Calculated properties

HSE06 gives VBaNaF6 (P312) a net magnetic moment of 0.22 μB/atom.

PBEsol+SOC gives FeMnNbSc (F-43m) a net magnetic moment of 0.10 μB/atom.

vdW-DF gives SnMg2S3 (P3m1) a formation energy of -1.28 eV/atom.

PBEsol predicts that In6PSb5 (Pmmm) has a density of states within about 0.4 eV of the Fermi level of 0.522 states/eV per atom.

PBEsol predicts that BaCaMn4P4 (Pm) (remark: doubtful) has a formation energy of -0.64 eV/atom.

MACE-MPA-0 (machine-learned potential) gives Ga2In8AsPSb8 (C222) a bulk modulus of 45 GPa.

HSE06 predicts that NpBr3 (P63/m) (+1.6% biaxial strain in the (0001) plane) has a largest spin moment on one atom of 3.838 μB, an energy relative to the unstrained cell of 1.350 meV/atom and a mean in-plane stress, positive in tension of 0.418 GPa.

MACE-MPA-0 (machine-learned potential) predicts that Cu3BiSe4 (P-43m) has a bulk modulus of 50 GPa.

r²SCAN+D3(BJ) predicts that TaSnTiS6 (R3) has a formation energy of -1.10 eV/atom.

PBEsol predicts that NiAs-type AlP (-0.75% biaxial strain in the (11-20) plane) has a volume of 15.8 Å³/atom.

HSE06+D3(BJ) gives W4Se6TeS (P1) a formation energy of -0.48 eV/atom.

LAK predicts that GaScYN3 (Imm2) (at 5 GPa) has a calculated band gap of 1.57 eV.

vdW-DF-C09 predicts that Co7Mo (P-6m2) has a net magnetic moment of 0.78 μB/atom.

GAM gives Pd4TiHf2P4 (Pm) (-2.25% uniaxial strain along [001]) an energy relative to the unstrained cell of 6.684 meV/atom and a uniaxial stress, positive in tension of -5.905 GPa.

GFN1-xTB (tight binding) predicts that ordered Bi2S0.5Te2.5 (Cm) has a bulk modulus of 60 GPa.

vdW-DF-cx gives SrAg2S2 (I41/amd) (+1.5% uniaxial strain along [100]) a calculated smallest direct gap of 2.166 eV.

r2SCAN predicts that TaLaBa2O6 (R-3) (-0.5% biaxial strain in the (11-20) plane) (remark: doubtful: the cells may differ in a second way, such as a distortion that only some of them made, so their differences needn't come from the stated change) has a mean electron effective mass of 0.77 m_e.

WC gives AuNa5Cl4 (C2/m) (remark: doubtful: it includes the strain energy of another functional's geometry) a formation energy of -1.53 eV/atom.

SevenNet-0 (machine-learned potential) gives Zr6CSb (R-3) a shear modulus (Hill average) of 9.91 GPa, a Young's modulus (Hill average) of 28.50 GPa, an elastic constant C11 of 99.15 GPa, an elastic constant C12 of 70.36 GPa, an elastic constant C13 of 60.81 GPa and an elastic constant C33 of 103.3 GPa.

PBEsol predicts that Ca6As3P (Cm) has a mean electron effective mass of 0.59 m_e.

PET-MAD-S 1.6 (machine-learned potential) predicts that pyrochlore Ta2Ca2O7 (+1.6% uniaxial strain along [111], other dimensions held) has an energy relative to the unstrained cell of 2.928 meV/atom and a uniaxial stress, positive in tension of 4.560 GPa.

SG4 gives Sn3Ti2S4Se6 (P3m1) (remark: doubtful: it includes the strain energy of another functional's geometry) a formation energy of -0.67 eV/atom.

PBEsol gives Rh4La3Ge4 (Immm) a density of states within about 0.4 eV of the Fermi level of 0.568 states/eV per atom.

PBEsol gives SnTa3 (Pm-3n) a density of states within about 0.2 eV of the Fermi level of 1.189 states/eV per atom.

PBEsol gives Mo2Ga2C (P63/mmc) (+1.6% uniaxial strain along [0001]) a volume of 14.3 Å³/atom.

r2SCAN gives LaLuAsBi (R3m) (-1.5% biaxial strain in the (0001) plane) a volume of 29.0 Å³/atom.

HSE12 predicts that HgCo2RhSc4 (R-3m) (-2.4% biaxial strain in the (0001) plane) has a density of states within about 0.2 eV of the Fermi level of 0.329 states/eV per atom, a spin polarisation near the Fermi level of 10.98 % and a largest spin moment on one atom of 1.844 μB.

LDA gives A15 IrTi3 (-1% uniaxial strain along [001]) a density of states within about 0.2 eV of the Fermi level of 1.348 states/eV per atom, an energy relative to the unstrained cell of 0.238 meV/atom and a uniaxial stress, positive in tension of -0.577 GPa.

HSE06 predicts that VZr2HfN4 (Cm) (+1.5% uniaxial strain along [100]) has a net magnetic moment of 0.00 μB/atom.

PBEsol predicts that GaIn6As7 (R3) has a volume of 27.3 Å³/atom.

HSE06 gives AuPd2Te6 (P-31m) (+2.4% biaxial strain in the (0001) plane, other dimensions held) a calculated band gap of 0.00 eV.

rev-vdW-DF2 predicts that AsSb (P21/m) has a density of states within about 0.2 eV of the Fermi level of 0.204 states/eV per atom, a mean Fermi velocity of 6.442 10⁵ m/s and an energy relative to the C2/m structure of 90.21 meV/atom.